DFT results

Formula, Case, Method, Remark, "r(F-S) at the TS, bond broken [Å]", Lower bound on the imaginary frequency of the first-order saddle point [1/cm]
bare Cu(111), "etch step SF6(g) → F (on 2 Cu) + F (on 3 Cu) + SF4 (on 1 Cu), where the SF4 is held only through its F, with no bond from its S to the surface (SF6 breaking its S-F bond), 0.88 nm² cell", r²SCAN+rVV10, a structure isn't fully relaxed, 1.74, 379
bare Re(0001), "etch step SF6(g) → 3 F (each on 1 Re) + SF3 (near the surface, with no covalent bond to it), where the SF3 is held as a cation (SF6 breaking its S-F bond), 1.05 nm² cell", r²SCAN+rVV10, -, 1.69, 362
bare Ru(0001), "etch step SF6(g) → 3 F (each on 1 Ru) + SF3 (near the surface, with no covalent bond to it), where the SF3 is held as a cation (SF6 breaking its S-F bond), 1.01 nm² cell", r²SCAN+rVV10, -, 1.69, 352